GaAl₄N₂P₃ [#160] (+1.6% biaxial strain in the (10-10) plane) was studied in r²SCAN, where its atomic volume equals 16.6 A^3/atom.